| compound | symmetry | system | theory | work function [eV] |
|---|---|---|---|---|
| Ti₇C₆(114̄) surface | #2 | - | r2SCAN | 3.99 |
| Pt₅Pd(100) surface | #12 | - | r2SCAN | 5.62 |
| AlGaMo(010) surface | #63 | - | r2SCAN | 4.38 |
| PtSiSb(001) surface | #61 | - | r2SCAN | 5.03 |
| HgAu₇(011̄8) surface | #166 | - | r2SCAN | 4.87 |
| Al₃Ho(0001) surface | #166 | - | r2SCAN | 4.09 |
| Nb₃Ge(221) surface | #123 | - | r2SCAN | 4.47 |
| Nb₂LaO₆(011) surface | #51 | - | r2SCAN | 3.94 |
| Hf₄AsN₄Te(001) surface | #65 | - | r2SCAN | 5.84 |
| Ni₃CoSi₆P₂(0001) surface | #166 | spin-unpolarized | r2SCAN | 4.81 |
| Sc₄Na₂S₅(0001) surface | #164 | - | r²SCAN+rVV10 | 3.29 |
| CaGdPt2 | P4/mmm | (102) surface | r2SCAN | 3.05 |
| HfZr2WC4 | R-3m | (10-14) surface | r2SCAN | 3.77 |
| PdIrBa₂(101̄0) surface | #164 | - | r2SCAN | 1.68 |
| NaRb₂(101̄4) surface | #194 | - | r²SCAN+rVV10 | 2.13 |
| Al₄RhSr(001) surface | #63 | - | r2SCAN | 3.67 |
| ReScN₃(132) surface | #63 | - | r2SCAN | 4.44 |
| Ru₇Sc₄As₆(211) surface | #229 | - | r2SCAN | 4.12 |
| Sn₂Ni₂₀GeB₆(311) surface | #225 | spin-unpolarized | r2SCAN | 4.89 |
| Ga₂RuCo(110) surface | #225 | - | r2SCAN | 4.74 |
| Ru₃ReLu₂(213̄0) surface | #194 | - | r2SCAN | 3.62 |
| GaEu₃O(310) surface | #140 | - | r2SCAN | 2.44 |
| Mo₃C₂(130) surface | #63 | - | r2SCAN | 4.15 |
| MgAl3SnN5 | I-4 | (100) surface | r2SCAN | 5.17 |
| W₄Ta(105) surface | #139 | - | r2SCAN | 4.81 |
| Au₄Pd₄NiTa(010) surface | #65 | spin-unpolarized | PBEsol | 5.20 |
| In2Te | P-3m1 | (10-10) surface | r²SCAN+rVV10 | 3.88 |
| AlCu₂(103) surface | #139 | - | r2SCAN | 4.81 |
| Ni₄TiAs₂(201) surface | #136 | - | r2SCAN | 4.69 |
| ErScNi | Pnma | (112) surface, no spin | r2SCAN | 3.39 |
| IrRu₂V(110) surface | #63 | - | r2SCAN | 4.93 |
| Pb₂Sc(112̄0) surface | #180 | - | r2SCAN | 3.76 |